With r2SCAN+rVV10, we obtain for the reaction B-N + NH3 → B-NH2 + H-N of one molecule with one B-N bond in amorphous SiBCN with 8% H (modelled as Si28B24N54C8H10) (at one 1.46 Å bond picked for a low transition state, with the attacked B bonded to 1 N and 2 C, and the leaving N to 1 B and 2 Si at angles of 98° and 130° to the bond, in the product) (remark: the glass is a bond-switching model; the attacked bond doesn't fully break) a B(attacked)–N(leaving) distance of 1.64 Å, a distance from the molecule-derived N to the attacked B site of 1.50 Å, a distance of the transferred hydrogen atom from the molecule's nitrogen atom of 2.31 Å and a d(N_leaving–H_transferred) of 1.03 Å. Calculations on the reaction B-N + H2 → B-H + H-N of one molecule with one B-N bond in a-BN (sp²) (reactant complex, one representative bond of original length 1.44 Å between the attacked B (bound to 3 N) and the leaving N (bound to 3 B, at 110° and 119° to the bond)) with r2SCAN+rVV10 (remark: the glass is a bond-switching model) yield a B(attacked)–N(leaving) distance of 1.44 Å, a distance from the molecule-derived attacking H to the attacked B site of 4.53 Å, an internuclear distance r between the attacking and transferred H atoms of the molecule of 0.75 Å and a d(N_leaving–H_transferred) of 4.82 Å.